DFT results

1. self-supporting (101)-cut sheet of tetragonal anatase (I41/amd) TiO2 made up of 6 layers of cations, 2×1 cell with bare faces: 2 Ga substituted for Ti, 1 V_O, 39 Å² cell, dopant layer = 2nd cation layer from the surface: one-shot HSE06 on r2SCAN+rVV10 orbitals and geometries (remark: the same calculation in r2SCAN+rVV10 missed its lab check) energy change on moving Ga from the film's middle to the site, negative if favorable -0.002 eV per Ga